Calculated properties

| Compound | Case | Functional | Remark | Computed band-gap energy (counting any defect levels) [eV] |
|---|---|---|---|---|
| antipolar o-Hf0.5Zr0.5O2 (Pbca) with Ce substituted at 6.25% of the cation sites | clamped to the polar phase's (001) plane at -1% biaxial strain, in its own lowest orientation, one quasi-random Hf15Zr15Ce2O64 cell | r²SCAN+rVV10 | not checked against measurements | 2.56 |